Calculated properties

## θ-TaN(0001), with a full layer of NH in the places of the next N, (dimethylamino)trimethylsilane adsorbed, 0.89 nm² cell
r2SCAN+rVV10 results
remark: a structure isn't fully relaxed
change in the cell's dipole moment on adsorption (positive if its positive end points outward): 0.07 e Å
change in work function on adsorption: -0.13 eV
zero-point correction to the adsorption energy: 0.02 eV
harmonic entropy of adsorption (250 °C, 1 bar): -178 J/(mol K)

## (2×1)-reconstructed Si0.5Ge0.5(100) with each dimer atom capped by one H, (tert-butyl)phosphine adsorbed, A = 1.22 nm² per cell
r2SCAN+rVV10 results
remark: one random arrangement of the alloy
change in the cell's dipole moment on adsorption (positive if its positive end points outward): 0.24 e Å
zero-point correction to the adsorption energy: 0.02 eV
harmonic entropy of adsorption (250 °C, 1 bar): -153 J/(mol K)

## disordered RuO2 layer on Ru(0001), with 3.8 OH per nm² (a model of ruthenium's native oxide), dimethylbis(methylcyclopentadienyl)hafnium adsorbed, A = 1.57 nm² per cell
r2SCAN+rVV10 results
remark: one patch of a glass that a learned potential made
change in the cell's dipole moment on adsorption (positive if its positive end points outward): 1.17 e Å
change in work function on adsorption: -1.34 eV
zero-point correction to the adsorption energy: 0.09 eV
harmonic entropy of adsorption (250 °C, 1 bar): -225 J/(mol K)

## TiN(111) with a full layer of O in the places of the next N, and H on one O in three, carrying the product of O-H* + MoF6 → O-MoF5* + HF, H2 adsorbed, A = 0.93 nm² per cell
r2SCAN+rVV10 results
change in the cell's dipole moment on adsorption (positive if its positive end points outward): 0.00 e Å
change in work function on adsorption: 0.01 eV
zero-point correction to the adsorption energy: 0.06 eV
harmonic entropy of adsorption (250 °C, 1 bar): -67 J/(mol K)

## OH-covered wurtzite CoO(0001) (5.7 bridging OH/nm²) as a model for the native oxide on Co, H2O adsorbed on a full inhibitor layer of 3-hexyne (bound by hexyne + H* → C6H11*; 2.8 per nm²), A = 1.40 nm² per cell
r2SCAN+rVV10 results
remark: includes a rearrangement of the surface
change in the cell's dipole moment on adsorption (positive if its positive end points outward): -0.01 e Å
zero-point correction to the adsorption energy: 0.12 eV
harmonic entropy of adsorption (250 °C, 1 bar): -166 J/(mol K)

## clean W(110), H2O adsorbed on a full inhibitor layer of methanethiol (bound by MeSH → CH3S* + ½ H2; 8.1 per nm²), A = 1.48 nm² per cell
r2SCAN+rVV10 results
change in the cell's dipole moment on adsorption (positive if its positive end points outward): -0.18 e Å
change in work function on adsorption: 0.21 eV
zero-point correction to the adsorption energy: 0.07 eV
harmonic entropy of adsorption (250 °C, 1 bar): -127 J/(mol K)

## clean Ru(10-10), tetrakis(dimethylamido)hafnium adsorbed, A = 0.92 nm² per cell
r2SCAN+rVV10 results
remark: crowded by its periodic images; its electronic state is in doubt; r2SCAN+rVV10's magnetism here may be an artefact
change in the cell's dipole moment on adsorption (positive if its positive end points outward): 0.82 e Å
change in work function on adsorption: -1.61 eV
zero-point correction to the adsorption energy: 0.07 eV
harmonic entropy of adsorption (250 °C, 1 bar): -302 J/(mol K)

## adsorbate-free (010) face of NiSi (Miller indices referred to the Pnma cell with b shortest), tetrakis(dimethylamido)hafnium adsorbed, A = 1.13 nm² per cell
r2SCAN+rVV10 results
remark: crowded by its periodic images; the slab has a lower form
change in the cell's dipole moment on adsorption (positive if its positive end points outward): 0.93 e Å
change in work function on adsorption: -1.49 eV
zero-point correction to the adsorption energy: 0.21 eV
harmonic entropy of adsorption (250 °C, 1 bar): -318 J/(mol K)

## bare TiC(100) surface, bis(ethylcyclopentadienyl)ruthenium adsorbed, A = 1.21 nm² per cell
r2SCAN+rVV10 results
change in the cell's dipole moment on adsorption (positive if its positive end points outward): 0.32 e Å
change in work function on adsorption: -0.46 eV
zero-point correction to the adsorption energy: -0.01 eV
harmonic entropy of adsorption (250 °C, 1 bar): -190 J/(mol K)

## surface-chlorinated (-111)-oriented monoclinic HfO2 carrying 2.3 terminally bound and 6.9 bridge-bonded Cl per nm², MoF6 adsorbed, A = 1.31 nm² per cell
r2SCAN+rVV10 results
remark: includes the strain of a crowded layer
change in the cell's dipole moment on adsorption (positive if its positive end points outward): 0.05 e Å
zero-point correction to the adsorption energy: 0.01 eV
harmonic entropy of adsorption (250 °C, 1 bar): -138 J/(mol K)

## clean Co(0001), H2 adsorbed on a full inhibitor layer of acetic acid (bound by AcOH → C2H3O2* + ½ H2; 6.8 per nm²), A = 1.47 nm² per cell
r2SCAN+rVV10 results
remark: includes a rearrangement of the surface
change in the cell's dipole moment on adsorption (positive if its positive end points outward): -0.03 e Å
change in work function on adsorption: 0.03 eV
zero-point correction to the adsorption energy: 0.16 eV
harmonic entropy of adsorption (250 °C, 1 bar): -121 J/(mol K)

## Si(100)-(2×1), with one H on each dimer atom, carrying the product of Si-H* + Ru(tmm)(CO)3 → Si-Ru(CO)3(tmm·H)*, H2 adsorbed, A = 1.18 nm² per cell
r2SCAN+rVV10 results
remark: the precursor's own reaction is doubtful
change in the cell's dipole moment on adsorption (positive if its positive end points outward): 0.00 e Å
zero-point correction to the adsorption energy: 0.03 eV
harmonic entropy of adsorption (250 °C, 1 bar): -54 J/(mol K)

## Mo(cht)(CO)2*-decorated amorphous Ta2O5 (4.7 OH per nm²), made by Mo(cht)(CO)3 → Mo(cht)(CO)2* + CO, H2 adsorbed, A = 1.27 nm² per cell
r2SCAN+rVV10 results
remark: one patch of a glass that a learned potential made; the slab has a lower form
change in the cell's dipole moment on adsorption (positive if its positive end points outward): 0.02 e Å
zero-point correction to the adsorption energy: 0.10 eV
harmonic entropy of adsorption (250 °C, 1 bar): -96 J/(mol K)

## bare Cu(111), bis(acetylacetonato)dioxomolybdenum adsorbed, 1.48 nm² cell
r2SCAN+rVV10 results
change in the cell's dipole moment on adsorption (positive if its positive end points outward): 1.16 e Å
change in work function on adsorption: -1.42 eV
zero-point correction to the adsorption energy: -0.03 eV
harmonic entropy of adsorption (250 °C, 1 bar): -216 J/(mol K)

## methyl-terminated amorphous SiO2 with residual OH (2.8 Si-CH3 and 1.4 OH per nm²), a model of SiOCH, N2H4 adsorbed on a full inhibitor layer of acetic acid (bound by AcOH + OH* → C2H3O2* + H2O; 0.7 per nm²), A = 1.45 nm² per cell
r2SCAN+rVV10 results
remark: one patch of a glass that a learned potential made; the slab may have a lower form
change in the cell's dipole moment on adsorption (positive if its positive end points outward): -0.22 e Å
zero-point correction to the adsorption energy: 0.11 eV
harmonic entropy of adsorption (250 °C, 1 bar): -169 J/(mol K)

## clean Mo(110), dicarbonyl(cyclopentadienyl)cobalt adsorbed, A = 1.12 nm² per cell
r2SCAN+rVV10 results
remark: a structure isn't fully relaxed; the adsorbed molecule has a nearly broken bond
change in the cell's dipole moment on adsorption (positive if its positive end points outward): 0.37 e Å
change in work function on adsorption: -0.66 eV
zero-point correction to the adsorption energy: -0.23 eV
harmonic entropy of adsorption (250 °C, 1 bar): -229 J/(mol K)

## AlN(0001), with NH2 on three in four of the top Al atoms and NH3 on the rest, carrying the product of N-H* + Ru(acac)3 → N-Ru(acac)2* + Hacac, H2 adsorbed, A = 1.00 nm² per cell
r2SCAN+rVV10 results
remark: the polar slab has an unscreened field; the precursor's own reaction is doubtful
change in the cell's dipole moment on adsorption (positive if its positive end points outward): 0.00 e Å
zero-point correction to the adsorption energy: 0.07 eV
harmonic entropy of adsorption (250 °C, 1 bar): -84 J/(mol K)

## amorphous Al2O3 with 7.2 OH per nm², carrying the product of O-H* + MoOF4 → O-MoOF3* + HF, H2 adsorbed, 1.11 nm² cell
r2SCAN+rVV10 results
remark: one patch of a glass that a learned potential made; the slab has a lower form
change in the cell's dipole moment on adsorption (positive if its positive end points outward): 0.04 e Å
zero-point correction to the adsorption energy: 0.07 eV
harmonic entropy of adsorption (250 °C, 1 bar): -80 J/(mol K)

## O-MoOF3*-bearing amorphous WO3 surface (4.1 OH per nm², representing native WOx) formed by O-H* + MoOF4 → O-MoOF3* + HF, H2 adsorbed, A = 1.46 nm² per cell
r2SCAN+rVV10 results
remark: one patch of a glass that a learned potential made; the precursor's own reaction is doubtful
change in the cell's dipole moment on adsorption (positive if its positive end points outward): -0.05 e Å
zero-point correction to the adsorption energy: 0.05 eV
harmonic entropy of adsorption (250 °C, 1 bar): -65 J/(mol K)

## O-MoO2Br*-bearing hydroxylated monoclinic ZrO2(-111) (4.5 bridging OH per nm²), from O-H* + MoO2Br2 → O-MoO2Br* + HBr, H2 adsorbed, A = 1.33 nm² per cell
r2SCAN+rVV10 results
change in the cell's dipole moment on adsorption (positive if its positive end points outward): 0.03 e Å
zero-point correction to the adsorption energy: 0.09 eV
harmonic entropy of adsorption (250 °C, 1 bar): -93 J/(mol K)

## amorphous InGaZnO4 with 6.9 OH per nm², bis(cyclopentadienyl)ruthenium adsorbed, 1.16 nm² cell
r2SCAN+rVV10 results
remark: one patch of a glass that a learned potential made; the slab has a lower form
change in the cell's dipole moment on adsorption (positive if its positive end points outward): 0.20 e Å
zero-point correction to the adsorption energy: 0.04 eV
harmonic entropy of adsorption (250 °C, 1 bar): -164 J/(mol K)

## amorphous Si3N4 with 4.3 NH2 and 4.3 NH per 100 Å² of surface, dicobalt hexacarbonyl tert-butylacetylene adsorbed, A = 1.16 nm² per cell
r2SCAN+rVV10 results
remark: a lower, reacted state exists; one patch of a glass that a learned potential made; the slab has a lower form
change in the cell's dipole moment on adsorption (positive if its positive end points outward): -0.35 e Å
zero-point correction to the adsorption energy: 0.02 eV
harmonic entropy of adsorption (250 °C, 1 bar): -209 J/(mol K)

## clean Pt(111), H2O adsorbed on a full inhibitor layer of butanethiol (bound by BuSH → C4H9S* + ½ H2; 5.4 per nm²), A = 1.67 nm² per cell
r2SCAN+rVV10 results
remark: the reference surface relaxed to a lower form
change in the cell's dipole moment on adsorption (positive if its positive end points outward): -0.17 e Å
change in work function on adsorption: 0.19 eV
zero-point correction to the adsorption energy: 0.07 eV
harmonic entropy of adsorption (250 °C, 1 bar): -136 J/(mol K)

## amorphous MoO3 with 4.1 OH per nm² (a model of molybdenum's native oxide), carrying the product of O-H* + Ru(EtCp)(dmpd) → O-Ru(EtCp)* + Hdmpd, H2 adsorbed, A = 1.46 nm² per cell
r2SCAN+rVV10 results
remark: one patch of a glass that a learned potential made; the precursor's own reaction is doubtful
change in the cell's dipole moment on adsorption (positive if its positive end points outward): -0.01 e Å
zero-point correction to the adsorption energy: 0.05 eV
harmonic entropy of adsorption (250 °C, 1 bar): -67 J/(mol K)

## Cu2O(100) with a bridging OH density of 5.6 nm⁻², as a model of the native oxide on Cu, bis(acetylacetonato)dioxomolybdenum adsorbed, A = 1.43 nm² per cell
r2SCAN+rVV10 results
remark: crowded by its periodic images
change in the cell's dipole moment on adsorption (positive if its positive end points outward): 0.68 e Å
zero-point correction to the adsorption energy: 0.05 eV
harmonic entropy of adsorption (250 °C, 1 bar): -245 J/(mol K)

## amorphous TiO2 with 4.1 OH per nm², carrying the product of O-H* + Ru(C6H6)(chd) → O-Ru(C6H6)(chd·H)*, H2 adsorbed, 1.46 nm² cell
r2SCAN+rVV10 results
remark: one patch of a glass that a learned potential made
change in the cell's dipole moment on adsorption (positive if its positive end points outward): -0.01 e Å
zero-point correction to the adsorption energy: 0.06 eV
harmonic entropy of adsorption (250 °C, 1 bar): -75 J/(mol K)

## bare β-Mo2N(001), tetrakis(dimethylamido)hafnium adsorbed, 1.44 nm² cell
r2SCAN+rVV10 results
remark: r2SCAN+rVV10's magnetism here may be an artefact; the slab has a lower form
change in the cell's dipole moment on adsorption (positive if its positive end points outward): 0.69 e Å
change in work function on adsorption: -0.87 eV
zero-point correction to the adsorption energy: 0.09 eV
harmonic entropy of adsorption (250 °C, 1 bar): -302 J/(mol K)

## hydroxylated h-La2O3(0001) with 10.0 OH nm⁻², MoOCl4 adsorbed, A = 1.20 nm² per cell
r2SCAN+rVV10 results
remark: includes a surface proton's move; the adsorbed molecule has a nearly broken bond; the slab has a lower form; the surface has many forms, and lower ones may exist
change in the cell's dipole moment on adsorption (positive if its positive end points outward): -1.38 e Å
zero-point correction to the adsorption energy: 0.07 eV

## 4H-SiC(0001) surface with each outermost Si atom capped by a single H, tetrakis(ethylmethylamido)hafnium adsorbed, A = 1.56 nm² per cell
r2SCAN+rVV10 results
remark: on the hexagonally stacked one of this polytype's two terraces
change in the cell's dipole moment on adsorption (positive if its positive end points outward): 0.08 e Å
zero-point correction to the adsorption energy: 0.01 eV
harmonic entropy of adsorption (250 °C, 1 bar): -212 J/(mol K)